wurtzite GaN, Sn substitutional on Ga (Sn_Ga), charge +1, atom: Ga with 4 N at 1.93 to 1.97 Å, 3.2 Å from the defect | r2SCAN | Ga Bader charge q (ground state) 1.62 e | defect-induced change in the Bader charge on gallium 0.01 e
InGaZnO4 (P2/m, #10), Sn–Zn defect pair (Sn_In–Zn_Ga), Ga and Zn ordered in rows, charge 0, on the In site with 6 O at 2.17 to 2.23 Å | r2SCAN | QTAIM charge of a single Ga atom 3.8 Å away from the defect centre 1.92 e | QTAIM charge of a single O atom 3.8 Å away from the defect centre -1.30 e | QTAIM charge of a single O atom 4.0 Å away from the defect centre -1.30 e | QTAIM charge of a single Ga atom 4.1 Å away from the defect centre 1.93 e | average Bader charge of 2 Zn atoms 4.8 Å from the defect center 1.34 e